Computed values

monoclinic HfO2 in P21/c, Nb on Hf's site next to a vacancy of O, charge +2, spin 1/2, on the O site with 3 Hf at a mean 2.08 Å, about C1 symmetry, nucleus: Hf with 6 O at 2.02 to 2.21 Å, 3.47 Å from the atom with the most spin
functional: hybrid DFT (HSE06)
Voronoi spin population of the atom: 0.105 electrons
atomic s spin population ρs (PAW sphere): 0.001 electrons
site-projected net spin of p character (PAW sphere): 0.003 electrons
d-orbital spin population in the atom's PAW sphere: 0.046 electrons

hexagonal GaN, Li dopant on a Ga site next to a Mn dopant on a Ga site, charge 0, spin 1, about Cs symmetry, nucleus: Mn with 4 N at 1.71 to 1.84 Å, part of the defect and with the most spin
functional: r2SCAN on HSE06 geometries
Voronoi spin population of the atom: 1.947 electrons

rutile TiO2, Ni dopant on a Ti site, charge +1, spin 1/2, about C1 symmetry, nucleus: Ti with 6 O at 1.80 to 2.19 Å, 2.19 Å from the atom with the most spin
functional: PBEsol on HSE06 geometries
remark: this charge is never the stable one; the ground state is unsure
Voronoi spin population of the atom: -0.013 electrons

Ge-I, Fe at a substitutional site, at the measured lattice, charge -2, spin 2, about D2d symmetry, nucleus: Ge with 4 Ge at 2.45 Å, 7.99 Å from the atom with the most spin, mean of 8 alike
functional: DD-PBE0 on HSE06 geometries
Voronoi spin population of the atom: 0.008 electrons

4H-SiC, Si-on-C antisite defect next to a Ti dopant on a Si site, 4H polytype, charge +3, spin 1/2, on the quasi-cubic site of C and the quasi-cubic site of Si, about Cs symmetry, nucleus: Si with 4 C at 1.85 to 1.92 Å, 2.81 Å from the atom with the most spin, mean of 2 alike
functional: hybrid DFT (HSE06)
remark: the ground state is unsure
Voronoi spin population of the atom: 0.002 electrons
atomic s spin population ρs (PAW sphere): 0.001 electrons

ordered Hf0.5Zr0.5O2 in Pc, La dopant on a Hf site next to a La dopant on a Zr site, polar orthorhombic phase, Hf and Zr in alternate (001) planes, charge -1, spin 1/2, about C1 symmetry, nucleus: Hf with 7 O at 1.99 to 2.23 Å, 2.21 Å from the atom with the most spin
functional: hybrid DFT (HSE06)
remark: this charge is never the stable one; the defect's images may have set the spin's place
Voronoi spin population of the atom: -0.018 electrons
atomic s spin population ρs (PAW sphere): -0.001 electrons
site-projected net spin of p character (PAW sphere): -0.001 electrons
d-orbital spin population in the atom's PAW sphere: -0.018 electrons

diamond cubic Si in Fd-3m, Au on Si's site next to interstitial Li, charge +1, spin 3/2, about C3v symmetry, nucleus: Si with 4 Si at 2.34 to 2.35 Å, 6.08 Å from the atom with the most spin, mean of 3 alike
functional: r2SCAN on HSE06 geometries
remark: the ground state is unsure
Voronoi spin population of the atom: 0.032 electrons

alpha-Al2O3, Ga dopant on an Al site next to a Si dopant on an Al site, charge 0, spin 1/2, about C3 symmetry, nucleus: Si with 6 O at 1.81 to 1.82 Å, part of the defect, 2.9 Å from the atom with the most spin
functional: DD-PBE0 on HSE06 geometries
remark: this charge is never the stable one
Voronoi spin population of the atom: -0.001 electrons